Computed values

A substitutional Li impurity at the In site ($\mathrm{Li_{In}}$) in tetragonal ordered In$_{0.5}$Al$_{0.5}$P [P-4m2] was studied in DD-RSH-CAM (remark: may be too deep), where its zero phonon line (electron capture at charge -1) equals 1.67 eV, its relaxation energy (electron capture at charge -1) equals 0.22 eV, its mean phonon energy (electron capture at charge -1) equals 38 meV, its lower bound on the Huang Rhys factor (electron capture at charge -1) equals 5.9, its classical barrier to nonradiative capture (electron capture at charge -1) equals 2.35 eV and its emission peak if radiative (electron capture at charge -1) equals 1.45 eV. Within DD-RSH-CAM, a substitutional Sb impurity at the S site ($\mathrm{Sb_{S}}$) in cubic ordered ZnSe$_{0.25}$S$_{0.75}$ [P-43m] (chemically ordered alloy) (remark: this method missed its lab check on levels) is found to have a zero phonon line (electron capture at charge 0) of 1.87 eV, a relaxation energy (electron capture at charge 0) of 0.48 eV, a mean phonon energy (electron capture at charge 0) of 25 meV, a lower bound on the Huang Rhys factor (electron capture at charge 0) of 19.4, a classical barrier to nonradiative capture (electron capture at charge 0) of 1.00 eV and an emission peak if radiative (electron capture at charge 0) of 1.39 eV. Within DD-RSH-CAM, interstitial Fe in Al7BN8 [Cm] (an ordered alloy) (remark: a lower state may be missing; this method missed its lab check on levels) is found to have a zero phonon line (electron capture at charge +2) of 3.16 eV, a relaxation energy (electron capture at charge +2) of 1.30 eV, a mean phonon energy (electron capture at charge +2) of 84 meV, a lower bound on the Huang Rhys factor (electron capture at charge +2) of 15.5, a classical barrier to nonradiative capture (electron capture at charge +2) of 0.67 eV and an emission peak if radiative (electron capture at charge +2) of 1.86 eV. Within DD-RSH-CAM, a substitutional Pb impurity at the Nb site ($\mathrm{Pb_{Nb}}$) in B-Nb$_{2}$O$_{5}$ [C2/c] (remark: a charge may not be stable; this method missed its lab check on levels) is found to have a zero phonon line (electron capture at charge 0) of 3.01 eV, a relaxation energy (electron capture at charge 0) of 1.56 eV, a mean phonon energy (electron capture at charge 0) of 50 meV, a lower bound on the Huang Rhys factor (electron capture at charge 0) of 31.4, a classical barrier to nonradiative capture (electron capture at charge 0) of 0.34 eV and an emission peak if radiative (electron capture at charge 0) of 1.45 eV. Within DD-RSH-CAM, a Co interstitial ($\mathrm{Co_{i}}$) in tetragonal ordered Mg$_{0.5}$Zn$_{0.5}$Se [P-4m2] (chemically ordered alloy) (remark: a lower state may be missing; this method missed its lab check on levels) is found to have a zero phonon line (hole capture at charge +1) of 2.38 eV, a relaxation energy (hole capture at charge +1) of 0.48 eV, a mean phonon energy (hole capture at charge +1) of 30 meV, a lower bound on the Huang Rhys factor (hole capture at charge +1) of 16.1, a classical barrier to nonradiative capture (hole capture at charge +1) of 1.87 eV and an emission peak if radiative (hole capture at charge +1) of 1.90 eV. A substitutional Sr impurity at the B site ($\mathrm{Sr_{B}}$) in c-BAs was studied in DD-RSH-CAM (remark: this method missed its lab check on levels), where its zero phonon line (hole capture at charge -1) equals 0.91 eV. As on Zn's site in MgZn7Se8 [F-43m] (an ordered alloy, on the 4b site with 4 Se neighbours at a mean 2.47 Å) was studied in DD-RSH-CAM, where its zero phonon line (hole capture at charge 0) equals 2.12 eV, its relaxation energy (hole capture at charge 0) equals 0.86 eV, its mean phonon energy (hole capture at charge 0) equals 14 meV, its lower bound on the Huang Rhys factor (hole capture at charge 0) equals 60.8, its classical barrier to nonradiative capture (hole capture at charge 0) equals 0.46 eV and its emission peak if radiative (hole capture at charge 0) equals 1.26 eV. Within HSE06, a substitutional vanadium impurity at the Mg site in cubic ordered Mg$_{0.75}$Cd$_{0.25}$Te [P-43m] (chemically ordered alloy) (remark: this method missed its lab check on levels) is found to have a zero phonon line (electron capture at charge +1) of 1.79 eV, a relaxation energy (electron capture at charge +1) of 0.35 eV, a mean phonon energy (electron capture at charge +1) of 21 meV, a lower bound on the Huang Rhys factor (electron capture at charge +1) of 16.6, a classical barrier to nonradiative capture (electron capture at charge +1) of 1.52 eV and an emission peak if radiative (electron capture at charge +1) of 1.45 eV.